Compound	Space group	System	Functional	Remark	Result
dehydrated amorphous SiO2 surface exposing strained silicon atoms and bearing 1.4 free OH groups per square nanometer	-	C atom (bonded to H, 2 C and Ru; one of 5 alike) of intact adsorbed (2,4-dimethylpentadienyl)(ethylcyclopentadienyl)ruthenium, coverage 0.69 per nm²	PBEsol ΔSCF on r2SCAN+rVV10 geometries	not checked against measurements; one small patch, and a learned potential made the glass; the surface is metastable, as it has a lower form	core-level C 1s binding-energy shift (relative to C bonded to H, 2 C and Ru in gaseous Ru(EtCp)(dmpd), 1.42, 1.43 and 2.20 Å from its heavy neighbours) 1.90 eV
clean TiN(100) surface	-	C atom (bonded to 3 H and C) of intact adsorbed EtCOOH, coverage 0.86 per nm²	r2SCAN ΔSCF on r2SCAN+rVV10 geometries	not checked against measurements; at best metastable, as a reacted form is lower; the hole is probably overscreened in this small cell; a charge-transfer final state, so the main line may lie higher	C 1s BE shift referenced to C with 3 H and one C as bonded neighbours in propanoic acid vapour, after addition of the adsorbate-free substrate's work function -1.40 eV; final-state (screening) part of the C 1s shift (relative to C bonded to 3 H and C in gaseous EtCOOH, after adding the adsorbate-free surface's work function) -1.67 eV
beta-trisilicon tetranitride	P63/m	C substituting for N neighboring Ge substituting for Si, charge +1, on the N site with 3 Si at 1.73 Å, atom: C with 1 N at 1.69 Å, 2 Si at 1.89 to 1.90 Å and 1 Ge at 1.95 Å, part of the defect	PBEsol ΔSCF on r2SCAN geometries	such values missed their lab check	C 1s binding energy minus that of carbon substituting for silicon in charge state 0 -4.07 eV
uncovered (0001) face of ruthenium	-	C atom (in C5H4; bonded to H and 2 C, and to Ru of the surface; C-C 1.41 to 1.47 Å, C-surface Ru 2.46 Å; one of 2 alike) of the adsorbed product of the step C5H5* → C5H4* + H* (earlier: Cp is adsorbed alone), coverage 0.99 per nm²	PBEsol ΔSCF on r2SCAN+rVV10 geometries	not checked against measurements; the product may have lower forms	core-level C 1s binding-energy shift (relative to C bonded to H and 2 C in gaseous CpH, 1.35 and 1.46 Å from its heavy neighbours, after adding the adsorbate-free surface's work function) -1.06 eV
hydroxylated monoclinic HfO2(-111), with 2.3 terminal OH and 2.3 bridging OH per nm²	-	C atom (in C4H10Al; bonded to 2 H, C and Al; C-C 1.53 Å, C-Al 2.01 Å) of the adsorbed product of the step O-H* + AlEt3 → O-AlEt2* + C2H6, coverage 0.76 per nm²	PBEsol ΔSCF on r2SCAN+rVV10 geometries	not checked against measurements; the product may have lower forms	C 1s binding energy shift relative to C bonded to 2 H, C and Al in gas-phase triethylaluminum -0.81 eV
uncovered (110) face of molybdenum	-	C atom (in C2H6Si; bonded to 3 H and Si) of the adsorbed product of the step SiMe3* → SiMe2* + Me* (earlier: SiMe3(NMe2) dissociates at its bond to NMe2), coverage 0.89 per nm²	PBEsol ΔSCF on r2SCAN+rVV10 geometries	not checked against measurements; the product may have lower forms	C 1s BE shift from C attached to 3 H and one Si in TMSDMA vapor, after addition of the adsorbate-free substrate's work function -1.04 eV
Ir(111)-(2×2)-O (θ = 1/4, fcc sites)	-	C atom (bonded to H, 2 C and Mg; one of 5 alike) of intact adsorbed MgCp2, coverage 0.98 per nm²	PBEsol ΔSCF on r2SCAN+rVV10 geometries	not checked against measurements; partly dissociated, with a bond stretched by over 18%	core-level C 1s binding-energy shift (relative to C bonded to H, 2 C and Mg in gaseous MgCp2, after adding the adsorbate-free surface's work function) -0.41 eV
amorphous Al2O3 surface with OH at an areal density of 7.2 nm⁻²	-	C atom (bonded to 3 H and N; one of 6 alike) of intact adsorbed SiH(NMe2)3, coverage 0.90 per nm²	HSE06 ΔSCF on r2SCAN+rVV10 geometries	not checked against measurements; one small patch, and a learned potential made the glass; the surface is metastable, as it has a lower form	C 1s BE shift relative to C coordinated to 3 H and one N in tris(dimethylamino)silane (TDMAS) vapor 0.20 eV
Si(100)-(2×1), with one Cl on each dimer atom	-	C atom (in C2H6In; bonded to 3 H and In; one of 2 alike) of reacted InMe3 (split into C2H6ClIn (with Cl from the slab, with no bond to the surface) and CH3 (on Si)), coverage 0.85 per nm²	r2SCAN ΔSCF on r2SCAN+rVV10 geometries	not checked against measurements; other products may be lower	shift in carbon 1s binding energy from that of carbon bonded to 3 H and In in trimethylindium vapour -0.23 eV; initial-state part of the C 1s shift (relative to C bonded to 3 H and In in gaseous InMe3) 0.87 eV; final-state (screening) part of the C 1s shift (relative to C bonded to 3 H and In in gaseous InMe3) -1.10 eV
amorphous InGaZnO4 with 6.9 OH per nm²	-	C atom (in a molecule with no bond to the surface; bonded to 3 H and C; one of 2 alike) of intact adsorbed Ru(EtCp)2, coverage 0.86 per nm²	PBEsol ΔSCF on r2SCAN+rVV10 geometries	not checked against measurements; one small patch, and a learned potential made the glass; the surface is metastable, as it has a lower form	core-level C 1s binding-energy shift (relative to C bonded to 3 H and C in gaseous Ru(EtCp)2) -0.84 eV
pristine C54 TiSi2(001)	-	C atom (bonded to 3 C, and to Ti of the surface) of intact adsorbed Pt(MeCp)Me3, coverage 0.64 per nm²	PBEsol ΔSCF on r2SCAN+rVV10 geometries	not checked against measurements; the thin slab distorts; the surface is metastable, as it has a lower form; partly dissociated, with a bond stretched by over 18%; at best metastable, as a reacted form is lower	core-level C 1s binding-energy shift (relative to C bonded to 3 C and Pt in gaseous Pt(MeCp)Me3, after adding the adsorbate-free surface's work function) -2.35 eV